DFT results

crystal & symmetry & system & method & remark & result \\
\hline
orthorhombic ordered Sn₀.₅Ge₀.₅ & Pmna, orthorhombic & +1% axial strain in the [010] direction & r2SCAN+D3(BJ) & - & volume per atom 28.4 Å³ per atom \\
monoclinic MgCdHgSe₃ (magnesium cadmium mercury selenide) & Cm, monoclinic & - & r²SCAN & - & lowest ω_opt(Γ) (< 0 if imaginary) 29.27 cm^-1; directionally averaged lattice thermal conductivity κL at 300 K 1.554 W/m-K; average lattice thermal conductivity of the isotopically pure crystal at 300 K 1.568 W/m-K \\
Al6NP2As3 & P3m1 & - & r²SCAN & without LO-TO splitting & highest Γ-point phonon frequency 709 cm^-1 \\
MgCd3F8 & Immm & - & WC & doubtful: it includes the strain energy of another functional's geometry & formation energy -2.46 eV/atom \\
cubic intermetallic MgLaScCd & F4̄3m, cubic & - & HSE06 & - & elastic constant C44 42.60 GPa; VRH Poisson's ratio 0.273; aggregate compressional wave velocity VP 4.132 km s⁻¹; isotropic aggregate VS 2.308 km s⁻¹; elastic-constant Debye temperature TD 255.4 K \\
tetragonal intermetallic YAgAu₂ & P4/mmm, tetragonal & fixed YRhAu₂ cell & WC+SOC & - & calculated band gap Eg 0.00 eV \\
hexagonal NbPdGe (niobium palladium germanide) & P6₃/mmc, hexagonal & - & optB86b-vdW & - & calculated band gap Eg 0.00 eV \\
trigonal intermetallic PdRh₂Al₃ & P3̄m1, trigonal & - & r²SCAN & - & volume per atom 13.6 Å³ per atom \\
PdCuAl2 & Fm-3m & - & AM05 & - & formation energy -0.56 eV/atom \\
monoclinic SrY₂Te₄ (strontium yttrium telluride) & P2/m, monoclinic & - & HSE06 & - & hole effective mass (harmonic mean over directions) 0.344 mₑ \\
Sn2GeSe3 & P3m1 & +1.6% biaxial strain in the (11-20) plane & SOGGA11 & doubtful: differences from other cells or methods may come from unequal k-meshes, smearings or other settings & lowest ω_opt(Γ) (< 0 if imaginary) 73.62 cm^-1 \\
trigonal ZrHfS₃Te & P3m1, trigonal & -1% (0001) biaxial strain & rSCAN & - & N(E) within ~0.2 eV of EF 0.236 states/eV per atom \\